tetragonal LuH₂ (space group No. 139), V_H⁰, under -2% of biaxial strain in the (001) plane, 24-atom cell
functional: LAK
density of states within about 0.4 eV of the Fermi energy: 0.208 states/eV per atom

monoclinic W₂As₃ (space group No. 12), V_W⁰ (8-fold site), 30-atom cell
functional: DFT-PBEsol
density of states within about 0.4 eV of the Fermi energy: 0.417 states/eV per atom